DFT results

Compound, Space group, Theory, Remark, Result, measured
FeB, #141, DFT (LDA), the magnetic order is undecided, net spin moment 0.6 μ_B/atom, "FeB (FeB type, Pnma): saturation moment per atom 0.56 μB (bulk magnetic measurements)"
Cs3W2I9, #160, r²SCAN+rVV10, -, average volume per atom 40 Å³ per atom, -
Nb3PS3, P63/m, DFT-r2SCAN, -, bulk modulus B0 97 GPa, -
RbMnFeS3, #20, DFT-r2SCAN, -, maximum local magnetic moment 3.57 μ_B; spontaneous magnetization 0.00 T; E(lowest non-FM order) − E(FM) -571 meV per magnetic atom, -
MoB2O6, #3, DFT-r2SCAN, -, formation energy -2.3 eV per atom, -
LaVO4, #180, DFT-r2SCAN, -, density 3.93 g cm⁻³; energy of cohesion 6.55 eV per atom, -
Cs2Mn2O3N, #146, r²SCAN+rVV10, -, net spin moment 0.0 μ_B/atom, -
MnNi6BeTe, #38, r²SCAN+rVV10, -, formation energy -0.2 eV per atom, -